Pd3GeSe (space group Pmc21) by DFT (r2SCAN) -> interband ε2 at 0.5 eV 68, interband ε2 at 0.75 eV 43, interband ε2 at 1 eV 35, interband ε2 at 1.25 eV 31, interband ε2 at 1.5 eV 26, interband ε2 at 2 eV 18
Sr2Pd4AuGa3 (space group P-4m2, no. 115) by DFT (r2SCAN) -> interband ε2 at 3 eV 7.1, interband ε2 at 5 eV 4.3
Hf3TaNi2 (space group Fmm2, no. 42) by DFT (r2SCAN) -> interband ε2 at 3 eV 13, interband ε2 at 5 eV 7.3
Ba2Au4Ga3Bi (space group P-4m2, no. 115) by DFT (r2SCAN) -> interband ε2 at 3 eV 7.5, interband ε2 at 5 eV 6.8
ThRh3 (space group Pm-3m) by DFT (r2SCAN) -> interband ε2 at 0.5 eV 17, interband ε2 at 0.75 eV 42, interband ε2 at 1 eV 33, interband ε2 at 1.25 eV 36, interband ε2 at 1.5 eV 52, interband ε2 at 2 eV 16
La3NiZn (space group C2/m, no. 12) by DFT (r2SCAN) -> interband ε2 at 0.5 eV 87, interband ε2 at 0.75 eV 58, interband ε2 at 1 eV 45, interband ε2 at 1.25 eV 42, interband ε2 at 1.5 eV 35, interband ε2 at 2 eV 25
LaYSb2 (space group R-3m, no. 166) by r2SCAN+rVV10 -> interband ε2 at 0.5 eV 0.65, interband ε2 at 0.75 eV 6.1, interband ε2 at 1 eV 12, interband ε2 at 1.25 eV 14, interband ε2 at 1.5 eV 12, interband ε2 at 2 eV 11
Sr2IrZn3 (space group Fmmm, no. 69) by DFT (r2SCAN) -> interband ε2 at 0.5 eV 73, interband ε2 at 0.75 eV 35, interband ε2 at 1 eV 25, interband ε2 at 1.25 eV 15, interband ε2 at 1.5 eV 11, interband ε2 at 2 eV 9.5
Ca2NiCu3Ge4 (space group P-4m2) by DFT (r2SCAN) -> interband ε2 at 3 eV 8.3, interband ε2 at 5 eV 8.8
Sc2Ir3In (space group P-3m1, no. 164) by DFT (r2SCAN) -> interband ε2 at 3 eV 9.4, interband ε2 at 5 eV 14
La3Fe (space group P-1, no. 2) by DFT (r2SCAN) -> interband ε2 at 3 eV 14, interband ε2 at 5 eV 5.0
Rb(NH3)2Se (space group C2/c, no. 15) by r2SCAN+rVV10 -> interband ε2 at 3 eV 0.95, interband ε2 at 5 eV 0.95
LaOsSi3 (space group I4mm) by DFT (r2SCAN) -> interband ε2 at 0.5 eV 9.8, interband ε2 at 0.75 eV 17, interband ε2 at 1 eV 37, interband ε2 at 1.25 eV 25, interband ε2 at 1.5 eV 24, interband ε2 at 2 eV 26
ZrNbMn2 (space group P4/mmm, no. 123) by DFT (r2SCAN) -> interband ε2 at 3 eV 14, interband ε2 at 5 eV 11
Sr4AgZn (space group P4/mmm, no. 123) by DFT (r2SCAN) -> interband ε2 at 0.5 eV 58, interband ε2 at 0.75 eV 21, interband ε2 at 1 eV 17, interband ε2 at 1.25 eV 17, interband ε2 at 1.5 eV 14, interband ε2 at 2 eV 6.4
MgHfRh2 (space group Fm-3m) by DFT (r2SCAN) -> interband ε2 at 3 eV 9.6, interband ε2 at 5 eV 13